Ni3Ge4 [R-3m] was studied in SevenNet-l3i5 (machine-learned potential), where its formation energy equals -0.23 eV per atom.